Calculated properties

harmonic transition-state theory on optB88-vdW//rev-vdW-DF2 predicts that the reaction CH3C(CH2)C(CH2)CH2* → CH3C(CH)C(CH2)CH2* + H* on Ru(10-15) (remark: the same calculation in rev-vdW-DF2 missed its lab check on barriers) has a lg(k_fwd/s⁻¹) at 200 °C of 7.3, a lg(k_fwd/s⁻¹) at 300 °C of 8.3, a lg(k_fwd/s⁻¹) at 400 °C of 9.0 and a log₁₀(k_−1/s⁻¹), reverse step, per site with θ = 1 for each reacting adsorbate, T = 300 °C of 6.4.